crystal; symmetry; case; method; result
LaMoO3; Pnma; temperature: 300, grain: 20; Boltzmann equation in r2SCAN+U; "mean width of the phonons, as a share of their frequency, at 300 K by the Boltzmann equation in r2SCAN+U 2.19 %; share of the lattice thermal conductivity that is tunnelling between modes at 300 K by the Boltzmann equation in r2SCAN+U 7.08 %"
Ti4Ni2As3; Amm2; -; r2SCAN+rVV10; volume 14 Å³ per atom